| compound | space group | method | atomic volume [Å3/atom] |
|---|---|---|---|
| HfZrSe4 | P21/m | DFT (LDA) | 24.6 |